{"formula": "Zr2Au4Cd3", "sg": "C2/m", "xc": "AM05", "D(E) averaged from about 0.2 eV below to about 0.2 eV above E_F [states/eV per atom]": 0.443}
{"formula": "RuCoCuAl", "sg": "P4mm", "case": "+2.25% shear strain between [001] and [110]", "xc": "HSE06", "remark": "doubtful: the run may have ended in a false, metastable or unconverged electronic or spin state", "D(E) averaged from about 0.2 eV below to about 0.2 eV above E_F [states/eV per atom]": 0.354, "electron spin polarization in an energy window around E_F [%]": -44.48, "maximum site-projected spin moment [μB]": 1.767}